When Mo<sub>8</sub>NbTa [Cmmm] ((001) in-plane biaxial strain of +2%, no out-of-plane cell relaxation) is calculated with r2SCAN meta-GGA, the strain energy E<sub>s</sub> is 21.44 meV/atom and the average in-plane stress (σ<sub>xx</sub> + σ<sub>yy</sub>)/2 (tensile > 0) is 10.33 GPa. When Ge<sub>2</sub>Sn<sub>5</sub>Si [Cmm2] ((001) in-plane biaxial strain of +3%, no out-of-plane cell relaxation) is calculated with SevenNet-0 (machine-learned potential), the strain energy E<sub>s</sub> is 16.94 meV/atom and the average in-plane stress (σ<sub>xx</sub> + σ<sub>yy</sub>)/2 (tensile > 0) is 2.509 GPa. When Al<sub>2</sub>In<sub>3</sub>N<sub>2</sub>P<sub>3</sub> [R3m] (-1.2% strain applied along the [1-100] axis) is calculated with HSE06 hybrid DFT, the strain energy E<sub>s</sub> is 0.697 meV/atom and the uniaxial stress (tension positive) is -1.262 GPa. When Mg2GeO4 [Fd-3m] (-3% uniaxial strain along [001]) is calculated with BLYP, the strain energy E<sub>s</sub> is 5.935 meV/atom and the uniaxial stress (tension positive) is -5.959 GPa. We ran optPBE-vdW on Sb<sub>4</sub>Se<sub>3</sub> [R-3m] (+2% strain along [1-100], no Poisson relaxation) and found that its strain energy E<sub>s</sub> is 2.711 meV/atom and its uniaxial stress (tension positive) is 1.483 GPa. When Y<sub>2</sub>C<sub>3</sub>N<sub>6</sub> [C2/m] ((001) in-plane biaxial strain of -4.5%, no out-of-plane cell relaxation) is calculated with DFT-LDA, the strain energy E<sub>s</sub> is 37.99 meV/atom and the average in-plane stress (σ<sub>xx</sub> + σ<sub>yy</sub>)/2 (tensile > 0) is -12.37 GPa. When ZnCu<sub>2</sub>SiSSe<sub>3</sub> [Cm] (+1.6% equibiaxial strain in (001)) is calculated with PET-OMat-S+D3(BJ) (machine-learned potential), the strain energy E<sub>s</sub> is 2.687 meV/atom and the average in-plane stress (σ<sub>xx</sub> + σ<sub>yy</sub>)/2 (tensile > 0) is 1.302 GPa. When K<sub>3</sub>HCl<sub>2</sub> [P-3m1] (-0.75% strain applied along the [11-20] axis) is calculated with r2SCAN meta-GGA, the strain energy E<sub>s</sub> is 0.102 meV/atom and the uniaxial stress (tension positive) is -0.153 GPa. We ran r2SCAN meta-GGA on alpha-Bi<sub>2</sub>O<sub>3</sub> [P2<sub>1</sub>/c] (+1.6% equibiaxial strain in (001)) and found that its strain energy E<sub>s</sub> is 2.752 meV/atom and its average in-plane stress (σ<sub>xx</sub> + σ<sub>yy</sub>)/2 (tensile > 0) is 1.562 GPa. When TiNaKF<sub>6</sub> [P312] (+2% equibiaxial strain in (10-10)) is calculated with GGA-PBEsol, the strain energy E<sub>s</sub> is 1.373 meV/atom and the average in-plane stress (σ<sub>xx</sub> + σ<sub>yy</sub>)/2 (tensile > 0) is 0.648 GPa. We ran CHGNet 0.3.0 (machine-learned potential) on SnSi<sub>3</sub> [R-3m] (+1.5% equibiaxial strain in (0001)) and found that its strain energy E<sub>s</sub> is 1.868 meV/atom and its average in-plane stress (σ<sub>xx</sub> + σ<sub>yy</sub>)/2 (tensile > 0) is 1.000 GPa. When L12 Pt<sub>3</sub>Fe (-0.8% equibiaxial strain in (001)) is calculated with PET-OMat-S (machine-learned potential) (remark: not the ground state), the strain energy E<sub>s</sub> is 1.428 meV/atom and the average in-plane stress (σ<sub>xx</sub> + σ<sub>yy</sub>)/2 (tensile > 0) is -1.980 GPa.